Simulation summary

| Compound | Space group | Theory | Remark | Result |
|---|---|---|---|---|
| CaZnGe | Cmcm | HISS | - | electronic DOS in a window of about ±0.4 eV centered on the Fermi energy 0.134 states/eV per atom |
| GeNb2SiSb2 | P-4m2 | WC+SOC | - | electronic DOS in a window of about ±0.4 eV centered on the Fermi energy 0.248 states/eV per atom |
| Hf3TaS6Te2 | C2/m | r2SCAN+D3(BJ) | - | electronic DOS in a window of about ±0.4 eV centered on the Fermi energy 0.349 states/eV per atom; maximum phonon frequency at Γ (simulation cell) 325.4 cm⁻¹ |
| Fe6BGe2 | P-62m | HSE06 | doubtful: the cells may be in different spin or electronic states, so their differences needn't come from the stated change | electronic DOS in a window of about ±0.4 eV centered on the Fermi energy 0.365 states/eV per atom; near-E_F spin polarization -24.57 %; maximum atom-resolved spin moment 3.047 Bohr magnetons |
| Ni3AgAu2In6 | R-3 | HSE06 | - | electronic DOS in a window of about ±0.4 eV centered on the Fermi energy 0.366 states/eV per atom |
| AlAu2Cu9 | P-3m1 | HSE06 | - | electronic DOS in a window of about ±0.4 eV centered on the Fermi energy 0.246 states/eV per atom; maximum phonon frequency at Γ (simulation cell) 271.9 cm⁻¹; E_mix (ref. AuCu3 and AlCu3, both Pm-3m) 17.86 meV/atom |
| TaSn3S5Te3 | Pm | optB88-vdW | - | electronic DOS in a window of about ±0.4 eV centered on the Fermi energy 0.307 states/eV per atom |
| V4GeTe8 | F-43m | PBEsol | - | electronic DOS in a window of about ±0.4 eV centered on the Fermi energy 0.555 states/eV per atom; near-E_F spin polarization -26.59 %; arithmetic mean of the Voigt and Reuss shear moduli 34.76 GPa; E_VRH 86.73 GPa; C11 100.1 GPa; C12 35.86 GPa |